Calculations on multilayer WS$_2$ with 6 layers in AbA–BcB–AbA–BcB–AbA–BcB registry (stacking listed bottom to top, anions in uppercase) with LDA (remark: not checked against measurements) yield a perpendicular separation of neighbouring atomic planes across the gap between layers 1 and 2 from the bottom of 2.934 angstrom, a perpendicular separation of neighbouring atomic planes across the gap between layers 2 and 3 from the bottom of 2.943 angstrom, a perpendicular separation of neighbouring atomic planes across the gap between layers 3 and 4 from the bottom of 2.944 angstrom, a perpendicular separation of neighbouring atomic planes across the gap between layers 4 and 5 from the bottom of 2.943 angstrom and a perpendicular separation of neighbouring atomic planes across the gap between layers 5 and 6 from the bottom of 2.936 angstrom.
With r²SCAN+rVV10, we obtain for 6-layer WSe$_2$ with AbA BcB CaC AbA BcB CaC stacking (stacking listed bottom to top, anions in uppercase) a perpendicular separation of neighbouring atomic planes across the gap between layers 1 and 2 from the bottom of 3.273 angstrom, a perpendicular separation of neighbouring atomic planes across the gap between layers 2 and 3 from the bottom of 3.267 angstrom, a perpendicular separation of neighbouring atomic planes across the gap between layers 3 and 4 from the bottom of 3.266 angstrom, a perpendicular separation of neighbouring atomic planes across the gap between layers 4 and 5 from the bottom of 3.266 angstrom and a perpendicular separation of neighbouring atomic planes across the gap between layers 5 and 6 from the bottom of 3.274 angstrom.
Calculations on a 3-layer MoS$_2$ slab with the stacking sequence AbA BcB CaC (stacking listed bottom to top, anions in uppercase) with rev-vdW-DF2 (remark: not checked against measurements) yield a perpendicular separation of neighbouring atomic planes across the gap between layers 1 and 2 from the bottom of 3.017 angstrom and a perpendicular separation of neighbouring atomic planes across the gap between layers 2 and 3 from the bottom of 3.017 angstrom.